First-principles data

tetragonal FrInO2 [I-42d, no. 122], neutral vacancy on the francium sublattice, 32-atom cell, from the pure elements by SOGGA (remark: doubtful: it includes the strain energy of another functional's geometry) → ΔE_f 3.55 eV
monoclinic Sr2AgGe2 [C2/m, no. 12], neutral germanium self-interstitial, 30-atom cell, from the pure elements by PET-OMAD-S (machine-learned potential) → ΔE_f 0.95 eV
tetragonal Nb2AlSb3 [P-4m2, no. 115], neutral helium in an interstitial position, 24-atom cell, from the pure elements by DFT (PBEsol) → ΔE_f 2.61 eV
monoclinic In4GaAs3Sb2 [Cm, no. 8], neutral vacancy on the indium sublattice (site 4 of 4), 30-atom cell, from the pure elements by HSE06 hybrid DFT (remark: doubtful: it includes the strain energy of another functional's geometry) → ΔE_f 3.79 eV
monoclinic Bi3PS3 [P2_1/m, no. 11], neutral vacancy on the phosphorus sublattice, 28-atom cell, from the pure elements by optB88-vdW (remark: doubtful: it includes the strain energy of another functional's geometry) → ΔE_f 1.19 eV
Mg9In2Al [P4/mmm], neutral Al interstitial, 48-atom cell, from the pure elements by r2SCAN meta-GGA (remark: doubtful) → ΔE_f 1.53 eV
monoclinic Na2MnSiO4 [Pc, no. 7], neutral manganese self-interstitial, 32-atom cell, from the pure elements by mBEEF (remark: doubtful: it includes the strain energy of another functional's geometry) → ΔE_f 4.89 eV
orthorhombic Ga2BN3 [Imm2, no. 44], neutral antisite gallium on the boron sublattice, 30-atom cell, from the pure elements by DFT (PBEsol) → ΔE_f 1.08 eV
monoclinic MgZn5O6 [P2, no. 3], neutral vacancy on the zinc sublattice (site 3 of 3), 24-atom cell, from the pure elements by PBEsol+D3(BJ) (remark: doubtful: it includes the strain energy of another functional's geometry) → ΔE_f 6.17 eV
rhombohedral La2RuSi [R3m, no. 160], neutral vacancy on the ruthenium sublattice, 28-atom cell, from the pure elements by SG4 (remark: doubtful: it includes the strain energy of another functional's geometry) → ΔE_f 1.90 eV
orthorhombic PdSnS [Pca2_1, no. 29], neutral antisite tin on the palladium sublattice, 24-atom cell, from the pure elements by HSE06 hybrid DFT (remark: doubtful: it includes the strain energy of another functional's geometry) → ΔE_f 2.16 eV
rhombohedral YAlCO [R-3m, no. 166], neutral vacancy on the aluminum sublattice, 32-atom cell, from the pure elements by PET-OMat-S (machine-learned potential) → ΔE_f 5.49 eV